First-principles data

Compound, Symmetry, System, Theory, Phonon-limited resistivity at 300 K [μΩ cm]
rhombohedral Ta₂V₃Ni, "R-3m, no. 166", -, r²SCAN, 58
Zr2PtSi2, P4/mbm, -, r²SCAN, 88
MgTiCuIn, P4mm, -, GGA-PBEsol, 43
tetragonal Cu₅InP, "P4/mmm, no. 123", -, r²SCAN, 10
orthorhombic Ta₂IrCo₅, "Amm2, no. 38", -, r²SCAN, 14
orthorhombic NbMoN₂, "Pmc2₁, no. 26", -, r²SCAN, 28
orthorhombic Ca₂Pd₂Li, "Immm, no. 71", -, r²SCAN, 7
orthorhombic IrGaAl₂, "Cmcm, no. 63", -, r²SCAN, 33
tetragonal YPt₂Pd, "P4/mmm, no. 123", -, GGA-PBEsol, 13
tetragonal MgTiZr₂C, "P4/mmm, no. 123", -, r²SCAN, 37
Hf3NbC4, Pm-3m, -, GGA-PBEsol, 17
rhombohedral PdIn, "R-3m, no. 166", -, GGA-PBEsol, 9
ZnAlB4, Immm, -, GGA-PBEsol, 5
tetragonal Co₂HfSi₂, "I4/mmm, no. 139", "biaxial ε∥ = -3%, (100) plane", r²SCAN, 12
cubic TaNbMo₂, "F-43m, no. 216", -, r²SCAN, 6
tetragonal Ru₅PdSi₄, "P4/mmm, no. 123", -, GGA-PBEsol, 19